Relaxed structures from a DFT study of interstitial Ru inside the layer in free-standing monolayer 2H-MoS2

They can include metastable forms and reference structures, such as a clean host or a free molecule. Learned potentials proposed many of the starting structures, and made any amorphous part.

A slab (Mo36RuS72, charge +2, net moment 2 μB), relaxed in r2SCAN+rVV10:
109
Lattice="19.0338 0 0 -9.5169 16.4837 0 0 0 19" pbc="T T F"
S -7.599 15.361 7.77
S 7.607 15.364 7.775
S 0.002 2.155 7.869
S 6.374 1.844 8.033
S 9.519 1.838 8.043
S 12.663 1.844 8.033
S 3.211 1.856 8.029
S 15.825 1.856 8.028
S 4.781 4.597 8.042
S 7.941 4.587 8.048
S 11.097 4.587 8.048
S 14.256 4.598 8.042
S -1.616 4.654 8.04
S 1.619 4.653 8.04
S 7.933 10.05 8.049
S 11.105 10.05 8.049
S -6.287 12.747 8.039
S 6.291 12.748 8.038
S -3.143 12.8 8.042
S 0.002 12.809 8.05
S 3.147 12.8 8.042
S -4.662 15.552 8.028
S -1.558 15.56 8.039
S 1.562 15.56 8.038
S 4.666 15.553 8.027
S -3.178 7.344 8.052
S 0.002 7.348 8.051
S 3.181 7.344 8.052
S 6.352 7.326 8.053
S 9.519 7.321 8.053
S 12.686 7.326 8.053
S -4.742 10.052 8.052
S -1.58 10.069 8.056
S 1.583 10.069 8.055
S 4.746 10.053 8.051
S 9.519 12.787 8.052
Mo 9.523 16.435 8.326
Mo 6.389 0.006 9.592
Mo 9.519 0.004 9.603
Mo 12.649 0.006 9.592
Mo -1.619 2.811 9.574
Mo 1.622 2.811 9.575
Mo 4.784 2.757 9.588
Mo 7.941 2.755 9.602
Mo 11.096 2.755 9.602
Mo 14.253 2.757 9.588
Mo 0.002 5.522 9.602
Mo 3.196 5.519 9.605
Mo 6.357 5.498 9.608
Mo 9.519 5.496 9.611
Mo 12.68 5.498 9.609
Mo 15.841 5.519 9.606
Mo -1.586 8.245 9.616
Mo 1.59 8.246 9.616
Mo 4.764 8.237 9.615
Mo 7.935 8.233 9.613
Mo 11.102 8.233 9.613
Mo 14.274 8.237 9.615
Mo -3.162 10.98 9.613
Mo 0.002 10.985 9.615
Mo 3.166 10.98 9.612
Mo 6.333 10.954 9.607
Mo 9.519 10.969 9.605
Mo 12.705 10.953 9.607
Mo -7.868 13.69 9.575
Mo -4.72 13.715 9.593
Mo -1.574 13.731 9.606
Mo 1.578 13.731 9.606
Mo 4.724 13.715 9.592
Mo 7.872 13.689 9.575
Mo -6.27 16.468 9.551
Mo 6.273 16.47 9.55
Ru 9.523 16.416 10.535
S 3.194 1.828 11.115
S 15.843 1.829 11.114
S -6.306 12.774 11.149
S 6.31 12.775 11.149
S 9.519 12.817 11.127
S -4.698 15.571 11.133
S 4.702 15.571 11.132
S 6.36 1.838 11.154
S 9.519 1.837 11.163
S 12.677 1.838 11.154
S 0.002 2.056 11.206
S -1.61 4.616 11.152
S 1.613 4.616 11.152
S 4.775 4.578 11.16
S 7.938 4.579 11.168
S 11.099 4.579 11.168
S 14.262 4.578 11.16
S -3.178 7.333 11.175
S 0.002 7.334 11.174
S 3.181 7.333 11.175
S 6.352 7.321 11.173
S 9.518 7.32 11.173
S 12.685 7.321 11.173
S -4.748 10.06 11.174
S -1.582 10.071 11.176
S 1.586 10.072 11.176
S 4.752 10.06 11.174
S 7.934 10.061 11.168
S 11.103 10.061 11.169
S -3.154 12.814 11.167
S 0.002 12.818 11.17
S 3.159 12.814 11.167
S -7.657 15.432 11.23
S 7.665 15.435 11.224
S -1.569 15.568 11.163
S 1.573 15.568 11.163

A slab (Mo36RuS72, charge +2), relaxed in r2SCAN+rVV10:
109
Lattice="19.0338 0 0 -9.5169 16.4837 0 0 0 19" pbc="T T F"
S 7.608 15.373 7.74
S -0.006 2.205 7.771
S -7.612 15.369 7.754
S 3.212 1.856 8.049
S 4.68 15.554 8.05
S 6.372 1.842 8.065
S 9.518 1.836 8.08
S 12.663 1.844 8.067
S 15.822 1.858 8.055
S 4.78 4.599 8.069
S 7.94 4.585 8.083
S 11.096 4.585 8.086
S 14.254 4.598 8.075
S -1.616 4.652 8.065
S 1.613 4.652 8.06
S -3.18 7.344 8.089
S 3.178 7.345 8.084
S 6.349 7.324 8.085
S 9.518 7.318 8.088
S 12.686 7.324 8.09
S -0.001 7.351 8.084
S 7.929 10.044 8.073
S 11.107 10.045 8.076
S -4.746 10.056 8.088
S -1.583 10.073 8.093
S 1.581 10.073 8.091
S 4.745 10.055 8.082
S -6.297 12.756 8.062
S -3.15 12.804 8.078
S -0.001 12.813 8.088
S 3.148 12.804 8.075
S 6.295 12.756 8.055
S 9.518 12.772 8.06
S -4.681 15.553 8.051
S -1.565 15.562 8.077
S 1.565 15.563 8.076
Mo 9.516 16.48 8.183
Mo 6.37 0.006 9.623
Mo 9.517 0.004 9.639
Mo 12.663 0.006 9.623
Mo -1.604 2.794 9.584
Mo 1.606 2.793 9.577
Mo 4.778 2.758 9.613
Mo 7.938 2.753 9.637
Mo 11.096 2.753 9.639
Mo 14.256 2.758 9.619
Mo 0 5.517 9.629
Mo 3.19 5.512 9.631
Mo 6.354 5.497 9.641
Mo 9.517 5.494 9.648
Mo 12.68 5.497 9.646
Mo 15.843 5.512 9.637
Mo 1.588 8.246 9.648
Mo 4.762 8.238 9.646
Mo 7.933 8.232 9.644
Mo 11.101 8.232 9.647
Mo -3.169 10.984 9.649
Mo 3.168 10.984 9.645
Mo 6.338 10.963 9.63
Mo 9.517 10.966 9.624
Mo 12.696 10.963 9.636
Mo -7.896 13.698 9.581
Mo -4.738 13.724 9.622
Mo -1.58 13.735 9.643
Mo 1.58 13.735 9.641
Mo 4.737 13.723 9.617
Mo 7.895 13.697 9.574
Mo -6.293 16.477 9.568
Mo 6.292 16.475 9.567
Mo -1.588 8.246 9.651
Mo 14.271 8.239 9.652
Mo 0 10.988 9.653
Ru 9.515 16.478 10.375
S 3.176 1.83 11.13
S 15.859 1.828 11.134
S 9.515 12.823 11.137
S 6.348 1.837 11.185
S 9.516 1.836 11.199
S 12.685 1.835 11.187
S -1.602 4.593 11.174
S 1.605 4.592 11.169
S 4.767 4.575 11.189
S 7.933 4.578 11.203
S 11.099 4.577 11.205
S 14.267 4.575 11.195
S -3.178 7.328 11.209
S 0.001 7.328 11.204
S 3.179 7.327 11.204
S 6.349 7.321 11.204
S 9.516 7.321 11.207
S 12.683 7.321 11.209
S -4.759 10.068 11.207
S -1.586 10.074 11.212
S 1.588 10.074 11.209
S 4.759 10.067 11.202
S 7.934 10.067 11.193
S 11.098 10.067 11.196
S -6.337 12.799 11.17
S -3.169 12.821 11.199
S 0.001 12.823 11.206
S 3.17 12.82 11.196
S 6.337 12.797 11.164
S -7.733 15.466 11.247
S 7.731 15.459 11.237
S -4.735 15.578 11.16
S -1.582 15.572 11.196
S 1.581 15.572 11.196
S 4.734 15.576 11.158
S 0.005 2.047 11.26

A slab (Mo36RuS72, charge +2, net moment 4 μB), relaxed in r2SCAN+rVV10:
109
Lattice="19.0338 0 0 -9.5169 16.4837 0 0 0 19" pbc="T T F"
S 0.001 2.197 7.782
S -7.612 15.385 7.782
S 7.622 15.389 7.787
S 3.194 1.843 8.001
S 6.365 1.842 8.005
S 9.52 1.834 8.012
S 12.669 1.839 8.004
S 15.839 1.852 8
S 4.779 4.59 8.005
S 7.936 4.581 8.013
S 11.098 4.584 8.011
S 14.261 4.591 8.003
S -1.62 4.662 7.994
S 1.619 4.664 7.997
S 3.179 7.346 8.008
S 6.349 7.327 8.012
S 9.52 7.318 8.011
S 12.685 7.323 8.01
S -3.178 7.351 8.006
S 0.003 7.357 8.005
S -4.739 10.055 8.006
S -1.581 10.076 8.01
S 1.584 10.079 8.012
S 4.748 10.057 8.009
S 7.928 10.051 8.005
S 11.107 10.053 8.004
S -6.289 12.748 7.994
S -3.143 12.807 8.005
S 0.005 12.815 8.012
S 3.147 12.805 8.006
S 6.293 12.757 7.997
S 9.524 12.79 8
S -4.668 15.552 7.998
S -1.565 15.563 8.008
S 1.567 15.566 8.009
S 4.678 15.554 7.997
Mo 0.007 0.003 8.353
Mo -1.599 2.823 9.531
Mo 1.601 2.825 9.532
Mo -7.87 13.686 9.531
Mo 7.886 13.683 9.532
Mo -6.269 16.457 9.532
Mo 6.276 16.47 9.531
Mo 6.381 0.008 9.564
Mo 9.514 0.001 9.572
Mo 12.661 0.001 9.564
Mo 7.943 2.75 9.57
Mo 4.77 2.753 9.557
Mo 11.098 2.757 9.569
Mo 14.259 2.755 9.555
Mo -3.192 5.529 9.562
Mo -0.005 5.532 9.556
Mo 3.198 5.521 9.564
Mo 6.353 5.503 9.57
Mo 9.514 5.492 9.571
Mo 12.686 5.495 9.568
Mo 4.759 8.238 9.572
Mo 7.938 8.232 9.569
Mo 11.103 8.238 9.568
Mo 14.27 8.238 9.57
Mo -1.583 8.251 9.57
Mo 1.589 8.258 9.571
Mo -6.324 10.953 9.562
Mo -3.162 10.986 9.57
Mo -0.002 10.987 9.573
Mo 3.171 10.981 9.572
Mo 6.332 10.963 9.564
Mo 9.516 10.97 9.556
Mo -4.728 13.712 9.556
Mo -1.57 13.73 9.571
Mo 1.579 13.738 9.572
Mo 4.724 13.716 9.559
Ru 0.011 0.005 10.605
S 3.173 1.831 11.08
S 6.352 1.841 11.123
S 9.521 1.835 11.13
S 12.683 1.838 11.122
S 15.861 1.839 11.082
S -1.613 4.631 11.109
S 1.607 4.632 11.108
S 4.771 4.579 11.123
S 7.934 4.58 11.129
S 11.102 4.583 11.129
S 14.268 4.581 11.121
S -3.177 7.342 11.129
S 0.002 7.342 11.128
S 3.177 7.338 11.131
S 6.351 7.326 11.13
S 9.521 7.321 11.129
S 12.684 7.322 11.129
S -4.746 10.06 11.13
S -1.584 10.074 11.133
S 1.585 10.078 11.133
S 4.755 10.062 11.131
S 7.934 10.063 11.122
S 11.102 10.065 11.121
S -6.312 12.77 11.109
S -3.157 12.813 11.128
S 0.004 12.817 11.133
S 3.159 12.812 11.13
S 6.317 12.78 11.11
S 9.524 12.815 11.082
S -4.701 15.558 11.108
S -1.573 15.565 11.131
S 1.575 15.569 11.131
S 4.71 15.564 11.11
S 0 2.126 11.218
S -7.674 15.42 11.218
S 7.687 15.426 11.203

A slab (Mo36RuS72, net moment 2 μB), relaxed in r2SCAN+rVV10:
109
Lattice="19.0338 0 0 -9.5169 16.4837 0 0 0 19" pbc="T T F"
S 0 2.19 7.762
S -7.619 15.387 7.761
S 7.62 15.387 7.762
S 3.194 1.843 8.009
S 6.362 1.835 8.014
S 9.517 1.832 8.022
S 12.672 1.835 8.014
S 15.84 1.843 8.008
S 4.771 4.591 8.014
S 7.935 4.581 8.021
S 11.099 4.581 8.021
S 14.263 4.591 8.014
S -1.613 4.651 8.006
S 1.614 4.651 8.006
S -3.176 7.346 8.018
S 3.176 7.346 8.018
S 6.346 7.325 8.022
S 9.517 7.32 8.021
S 12.688 7.325 8.022
S 0 7.355 8.015
S -4.742 10.059 8.018
S -1.581 10.076 8.023
S 1.581 10.076 8.023
S 4.742 10.059 8.018
S 7.926 10.055 8.014
S 11.108 10.055 8.014
S -6.295 12.76 8.006
S -3.147 12.805 8.015
S 0 12.814 8.023
S 3.147 12.805 8.015
S 6.295 12.76 8.006
S 9.517 12.795 8.009
S -4.681 15.554 8.006
S -1.566 15.56 8.018
S 1.566 15.56 8.018
S 4.682 15.554 8.006
Mo 0.001 -0.001 8.345
Mo -1.605 2.81 9.537
Mo 1.605 2.81 9.537
Mo -7.885 13.687 9.537
Mo 7.886 13.688 9.537
Mo -6.28 16.468 9.537
Mo 6.28 16.468 9.537
Mo 9.517 -0.001 9.58
Mo 4.77 2.753 9.562
Mo 7.936 2.75 9.577
Mo 11.098 2.751 9.577
Mo 14.264 2.753 9.562
Mo -3.187 5.523 9.571
Mo 0 5.531 9.565
Mo 3.188 5.523 9.571
Mo 6.351 5.496 9.577
Mo 9.517 5.494 9.579
Mo 12.683 5.496 9.577
Mo -4.758 8.241 9.58
Mo 4.758 8.241 9.58
Mo 7.932 8.235 9.577
Mo 11.102 8.235 9.577
Mo -1.586 8.252 9.58
Mo 1.586 8.252 9.58
Mo -6.327 10.961 9.571
Mo -3.163 10.983 9.58
Mo 0 10.988 9.584
Mo 3.163 10.983 9.58
Mo 6.327 10.961 9.572
Mo 9.517 10.975 9.562
Mo -4.726 13.717 9.565
Mo -1.577 13.73 9.58
Mo 1.577 13.73 9.58
Mo 4.727 13.717 9.565
Mo -3.14 16.482 9.571
Mo 3.14 16.482 9.571
Ru 0.001 -0.001 10.587
S 3.173 1.831 11.085
S 6.348 1.835 11.127
S 9.517 1.834 11.135
S 12.686 1.835 11.127
S 15.861 1.831 11.085
S -1.604 4.617 11.114
S 1.605 4.617 11.114
S 4.764 4.579 11.127
S 7.933 4.579 11.135
S 11.101 4.579 11.135
S 14.27 4.579 11.127
S -3.175 7.337 11.138
S 0 7.339 11.137
S 3.175 7.337 11.138
S 6.348 7.324 11.135
S 9.517 7.323 11.135
S 12.687 7.324 11.135
S -4.75 10.065 11.138
S -1.583 10.074 11.142
S 1.584 10.074 11.142
S 4.75 10.065 11.138
S 7.933 10.068 11.127
S 11.101 10.068 11.127
S -6.32 12.785 11.114
S -3.16 12.813 11.137
S 0 12.817 11.142
S 3.161 12.813 11.137
S 6.32 12.785 11.114
S 9.517 12.82 11.085
S -4.716 15.564 11.114
S -1.575 15.564 11.138
S 1.575 15.564 11.138
S 4.716 15.564 11.114
S 0 2.108 11.239
S -7.69 15.428 11.239
S 7.691 15.429 11.239

A slab (Mo36RuS72), relaxed in r2SCAN+rVV10:
109
Lattice="19.0338 0 0 -9.5169 16.4837 0 0 0 19" pbc="T T F"
S -7.579 15.358 7.694
S -0.01 2.114 7.786
S 7.674 15.427 7.766
S 12.655 1.839 7.945
S 15.807 1.864 7.924
S -1.617 4.642 7.944
S 14.253 4.606 7.949
S 6.308 12.775 7.949
S 1.568 15.559 7.95
S 4.686 15.561 7.939
S 3.189 1.831 7.983
S 6.358 1.836 7.962
S 9.509 1.835 7.961
S 1.605 4.631 7.95
S 4.766 4.581 7.969
S 7.929 4.584 7.968
S 11.089 4.589 7.961
S -3.174 7.344 7.956
S 0.004 7.342 7.959
S 3.179 7.337 7.965
S 6.347 7.326 7.971
S 9.513 7.328 7.971
S 12.682 7.332 7.966
S -4.737 10.055 7.963
S -1.573 10.068 7.962
S 1.589 10.069 7.962
S 4.752 10.061 7.964
S 7.935 10.067 7.973
S 11.105 10.062 7.97
S -6.287 12.753 7.972
S -3.137 12.798 7.956
S 0.009 12.808 7.959
S 3.158 12.806 7.955
S 9.527 12.809 7.992
S -4.671 15.549 7.967
S -1.559 15.557 7.956
Mo -9.447 16.436 8.394
Mo 12.654 0.001 9.503
Mo 15.779 0.027 9.471
Mo 4.771 2.744 9.522
Mo 1.602 2.81 9.506
Mo 7.933 2.752 9.522
Mo 11.09 2.755 9.513
Mo 14.245 2.764 9.49
Mo 17.382 2.803 9.477
Mo -3.19 5.522 9.509
Mo -0.002 5.516 9.509
Mo 3.179 5.514 9.52
Mo 6.347 5.496 9.526
Mo 9.512 5.498 9.524
Mo 12.676 5.502 9.516
Mo -4.754 8.237 9.522
Mo -1.583 8.244 9.52
Mo 1.589 8.246 9.522
Mo 4.759 8.241 9.526
Mo 7.93 8.24 9.529
Mo 11.1 8.239 9.527
Mo -6.318 10.949 9.525
Mo -3.151 10.976 9.522
Mo 0.009 10.983 9.521
Mo 3.169 10.983 9.521
Mo 6.33 10.972 9.521
Mo 9.525 10.982 9.53
Mo -7.856 13.693 9.524
Mo -4.703 13.704 9.52
Mo -1.565 13.725 9.518
Mo 1.584 13.731 9.515
Mo 4.736 13.725 9.505
Mo 7.877 13.694 9.507
Mo -6.27 16.445 9.514
Mo -3.123 16.481 9.517
Mo 0.006 16.482 9.516
Ru -9.364 16.374 10.582
S 15.83 1.846 11.023
S 4.718 15.579 11.048
S 3.173 1.821 11.051
S 6.357 1.831 11.079
S 9.517 1.833 11.074
S 12.676 1.839 11.06
S -0.031 2.037 11.145
S -1.613 4.604 11.055
S 1.595 4.611 11.071
S 4.76 4.577 11.078
S 7.931 4.58 11.082
S 11.097 4.581 11.076
S 14.261 4.583 11.063
S -3.172 7.331 11.079
S 0.001 7.33 11.077
S 3.174 7.333 11.083
S 6.345 7.325 11.084
S 9.515 7.324 11.084
S 12.688 7.324 11.079
S -4.734 10.053 11.084
S -1.572 10.066 11.081
S 1.589 10.071 11.082
S 4.751 10.067 11.083
S 7.93 10.072 11.082
S 11.109 10.064 11.086
S -6.285 12.757 11.074
S -3.135 12.801 11.084
S 0.013 12.813 11.078
S 3.166 12.818 11.073
S 6.315 12.795 11.07
S 9.523 12.829 11.057
S 7.713 15.487 11.146
S -4.674 15.552 11.067
S -1.557 15.558 11.078
S 1.581 15.565 11.073
S -7.546 15.356 11.306

A slab (Mo36RuS72, charge +1, net moment 1 μB), relaxed in r2SCAN+rVV10:
109
Lattice="19.0338 0 0 -9.5169 16.4837 0 0 0 19" pbc="T T F"
S -7.618 15.353 7.738
S 7.622 15.355 7.742
S 0.001 2.161 7.865
S 6.368 1.843 8.035
S 9.518 1.837 8.046
S 12.667 1.843 8.035
S 3.202 1.859 8.032
S 15.832 1.86 8.031
S -6.297 12.754 8.048
S -3.148 12.799 8.048
S 3.15 12.799 8.048
S 6.299 12.755 8.048
S -4.679 15.552 8.026
S -1.563 15.558 8.04
S 1.565 15.558 8.039
S 4.681 15.553 8.026
S -1.612 4.647 8.056
S 1.613 4.646 8.056
S 4.773 4.601 8.053
S 7.937 4.59 8.056
S 11.098 4.59 8.056
S 14.262 4.601 8.053
S -3.176 7.343 8.068
S 0.001 7.345 8.069
S 3.177 7.343 8.068
S 6.348 7.329 8.068
S 9.518 7.326 8.067
S 12.687 7.329 8.068
S -4.745 10.055 8.066
S -1.581 10.068 8.068
S 1.583 10.068 8.068
S 4.747 10.055 8.066
S 7.931 10.055 8.064
S 11.104 10.055 8.064
S 0.001 12.807 8.055
S 9.518 12.79 8.065
Mo 9.52 16.446 8.312
Mo -6.287 16.476 9.545
Mo 6.288 16.478 9.545
Mo 6.38 0.003 9.59
Mo 9.518 0.001 9.602
Mo 12.656 0.003 9.589
Mo 1.621 2.8 9.586
Mo 4.779 2.755 9.59
Mo 7.938 2.753 9.604
Mo 11.097 2.753 9.604
Mo 14.256 2.755 9.59
Mo 17.413 2.8 9.585
Mo -3.187 5.517 9.62
Mo 0.001 5.518 9.62
Mo 3.189 5.517 9.621
Mo 6.354 5.498 9.618
Mo 9.518 5.496 9.619
Mo 12.681 5.498 9.618
Mo -1.586 8.247 9.631
Mo 1.588 8.247 9.631
Mo 4.761 8.239 9.629
Mo 7.933 8.236 9.626
Mo 11.102 8.236 9.626
Mo 14.275 8.239 9.629
Mo -3.163 10.983 9.623
Mo 0.001 10.987 9.625
Mo 3.165 10.983 9.623
Mo 6.333 10.962 9.62
Mo 9.518 10.974 9.619
Mo 12.703 10.961 9.62
Mo -7.878 13.699 9.581
Mo -4.727 13.718 9.596
Mo -1.577 13.732 9.609
Mo 1.579 13.732 9.609
Mo 4.729 13.719 9.595
Mo 7.88 13.698 9.582
Ru 9.521 16.421 10.523
S 3.19 1.824 11.115
S 15.845 1.824 11.115
S 9.518 12.827 11.136
S -4.717 15.576 11.128
S 4.719 15.577 11.128
S 6.355 1.833 11.153
S 9.518 1.833 11.161
S 12.68 1.833 11.153
S -1.605 4.602 11.167
S 1.607 4.602 11.167
S 4.771 4.572 11.168
S 7.936 4.575 11.173
S 11.1 4.575 11.173
S 14.264 4.573 11.167
S -3.176 7.332 11.189
S 0.001 7.333 11.188
S 3.178 7.332 11.189
S 6.35 7.32 11.184
S 9.518 7.32 11.183
S 12.686 7.32 11.183
S -4.749 10.066 11.185
S -1.583 10.076 11.186
S 1.585 10.076 11.186
S 4.751 10.066 11.185
S 7.932 10.067 11.181
S 11.104 10.067 11.181
S -6.313 12.791 11.157
S -3.159 12.821 11.171
S 0.001 12.823 11.174
S 3.161 12.821 11.171
S 6.315 12.791 11.157
S -1.575 15.569 11.161
S 1.577 15.57 11.161
S 0 2.043 11.262
S -7.669 15.449 11.256
S 7.674 15.451 11.252

A slab (Mo36RuS72, charge +1, net moment 3 μB), relaxed in r2SCAN+rVV10:
109
Lattice="19.0338 0 0 -9.5169 16.4837 0 0 0 19" pbc="T T F"
S 0.001 2.198 7.789
S -7.611 15.384 7.789
S 7.614 15.384 7.789
S 3.199 1.846 8.009
S 6.366 1.839 8.013
S 9.518 1.835 8.021
S 12.67 1.839 8.013
S 15.837 1.846 8.009
S 4.776 4.592 8.013
S 7.938 4.582 8.02
S 11.098 4.582 8.02
S 14.259 4.592 8.013
S -1.617 4.663 8.007
S 1.619 4.663 8.006
S -3.178 7.349 8.017
S 3.18 7.349 8.017
S 6.349 7.324 8.021
S 9.518 7.319 8.02
S 12.687 7.324 8.021
S 0.001 7.358 8.014
S -4.741 10.056 8.017
S -1.58 10.076 8.022
S 1.582 10.076 8.022
S 4.743 10.056 8.017
S 7.929 10.052 8.013
S 11.107 10.052 8.013
S -6.286 12.75 8.007
S -3.143 12.804 8.014
S 0.001 12.815 8.022
S 3.145 12.804 8.014
S 6.289 12.751 8.006
S 9.518 12.791 8.009
S -4.668 15.553 8.006
S -1.562 15.562 8.017
S 1.564 15.562 8.017
S 4.67 15.553 8.006
Mo 0.001 -0.001 8.347
Mo -1.602 2.82 9.539
Mo 1.604 2.82 9.539
Mo -7.874 13.685 9.539
Mo 7.876 13.685 9.539
Mo -6.272 16.461 9.539
Mo 6.274 16.461 9.539
Mo 6.384 0.003 9.572
Mo 9.518 0.002 9.58
Mo 12.652 0.003 9.572
Mo 4.774 2.755 9.564
Mo 7.938 2.753 9.577
Mo 11.098 2.753 9.577
Mo 14.262 2.755 9.564
Mo 0.001 5.537 9.566
Mo 3.195 5.526 9.572
Mo 6.354 5.497 9.577
Mo 9.518 5.494 9.58
Mo 12.682 5.497 9.578
Mo 15.841 5.526 9.572
Mo -4.759 8.24 9.58
Mo 4.761 8.241 9.58
Mo 7.934 8.233 9.577
Mo 11.102 8.233 9.578
Mo -1.586 8.252 9.58
Mo 1.588 8.253 9.58
Mo -3.162 10.982 9.58
Mo 0.001 10.989 9.584
Mo 3.164 10.983 9.58
Mo 6.329 10.954 9.572
Mo 9.518 10.972 9.564
Mo 12.707 10.954 9.572
Mo -4.721 13.715 9.566
Mo -1.575 13.732 9.58
Mo 1.577 13.732 9.58
Mo 4.723 13.715 9.565
Ru 0.001 0 10.59
S 3.176 1.833 11.088
S 6.352 1.838 11.129
S 9.518 1.837 11.137
S 12.684 1.838 11.129
S 15.86 1.833 11.088
S -1.609 4.629 11.114
S 1.611 4.629 11.114
S 4.769 4.581 11.129
S 7.935 4.581 11.137
S 11.101 4.581 11.138
S 14.267 4.581 11.129
S -3.177 7.339 11.14
S 0.001 7.343 11.138
S 3.179 7.339 11.14
S 6.35 7.323 11.137
S 9.518 7.322 11.138
S 12.685 7.323 11.137
S -4.749 10.062 11.14
S -1.583 10.075 11.142
S 1.585 10.075 11.142
S 4.751 10.062 11.14
S 7.935 10.064 11.129
S 11.101 10.064 11.129
S -6.311 12.774 11.114
S -3.156 12.812 11.138
S 0.001 12.818 11.142
S 3.159 12.812 11.138
S 6.314 12.775 11.114
S 9.518 12.817 11.088
S -4.702 15.563 11.114
S -1.571 15.566 11.14
S 1.573 15.566 11.14
S 4.704 15.563 11.114
S 0.001 2.119 11.211
S -7.68 15.424 11.211
S 7.683 15.424 11.211

A slab (Mo36RuS72, charge +2, net moment 2 μB), relaxed in HSE06:
109
Lattice="18.902 0 0 -9.451 16.3696 0 0 0 19" pbc="T T F"
S -7.545 15.246 7.776
S 7.549 15.248 7.782
S 0 2.162 7.876
S 3.186 1.847 8.042
S 6.328 1.832 8.047
S 12.575 1.832 8.048
S 15.715 1.847 8.043
S -4.632 15.445 8.039
S 4.633 15.445 8.04
S 9.451 1.825 8.058
S -1.607 4.625 8.057
S 1.606 4.625 8.056
S 4.746 4.567 8.057
S 7.884 4.556 8.062
S 11.019 4.556 8.063
S 14.157 4.568 8.057
S -3.157 7.295 8.067
S 0 7.299 8.067
S 3.157 7.295 8.067
S 6.305 7.276 8.068
S 9.451 7.271 8.068
S 12.597 7.275 8.069
S -4.711 9.983 8.065
S -1.57 10.001 8.07
S 1.571 10.001 8.07
S 4.711 9.984 8.066
S 7.875 9.98 8.063
S 11.027 9.98 8.062
S -6.245 12.659 8.052
S -3.123 12.712 8.054
S 0.001 12.721 8.063
S 3.124 12.712 8.055
S 6.246 12.66 8.052
S 9.451 12.695 8.064
S -1.549 15.453 8.052
S 1.551 15.453 8.052
Mo 9.454 16.331 8.322
Mo 6.341 0.006 9.596
Mo 9.451 0.003 9.608
Mo 12.562 0.006 9.597
Mo 4.748 2.738 9.593
Mo 7.884 2.736 9.608
Mo 11.018 2.736 9.609
Mo 14.155 2.738 9.594
Mo -1.606 2.793 9.581
Mo 1.606 2.793 9.581
Mo 0 5.487 9.611
Mo 3.172 5.482 9.613
Mo 6.311 5.46 9.615
Mo 9.451 5.458 9.618
Mo 12.591 5.46 9.616
Mo 15.73 5.483 9.614
Mo -1.577 8.19 9.623
Mo 1.577 8.191 9.623
Mo 4.728 8.181 9.621
Mo 7.878 8.176 9.619
Mo 11.024 8.176 9.619
Mo 14.174 8.181 9.622
Mo -3.142 10.906 9.618
Mo 0 10.911 9.621
Mo 3.143 10.906 9.618
Mo 6.287 10.879 9.613
Mo 9.451 10.893 9.61
Mo 12.616 10.879 9.612
Mo -7.818 13.597 9.578
Mo -4.69 13.621 9.596
Mo -1.566 13.637 9.611
Mo 1.566 13.637 9.612
Mo 4.691 13.621 9.597
Mo 7.818 13.596 9.579
Mo -6.233 16.353 9.553
Mo 6.233 16.355 9.554
Ru 9.455 16.309 10.522
S 3.17 1.815 11.111
S 15.733 1.816 11.112
S -6.266 12.688 11.145
S 6.267 12.688 11.146
S 9.452 12.727 11.123
S -4.671 15.465 11.127
S 4.672 15.465 11.129
S 6.313 1.825 11.152
S 9.451 1.824 11.16
S 12.589 1.825 11.153
S 0 2.054 11.209
S 4.74 4.546 11.159
S 7.881 4.547 11.166
S 11.021 4.547 11.167
S 14.162 4.547 11.16
S -1.601 4.586 11.152
S 1.601 4.586 11.152
S -3.157 7.284 11.175
S 0 7.286 11.173
S 3.158 7.284 11.174
S 6.306 7.271 11.171
S 9.451 7.269 11.171
S 12.596 7.271 11.171
S -4.716 9.992 11.172
S -1.573 10.004 11.174
S 1.573 10.004 11.174
S 4.717 9.992 11.172
S 7.877 9.992 11.166
S 11.025 9.992 11.166
S -3.136 12.727 11.164
S 0 12.732 11.167
S 3.136 12.727 11.164
S -7.604 15.325 11.224
S 7.609 15.327 11.219
S -1.561 15.461 11.16
S 1.562 15.461 11.16
